DFT results

When orthorhombic perovskite YInO3 is calculated with r²SCAN, the cell parameter a is 5.808 Å, the cell length b is 8.119 Å, the unit-cell edge length c is 5.484 Å, the ρ_calc is 6.466 g/cc and the ⟨dNN⟩ is 2.166 Å.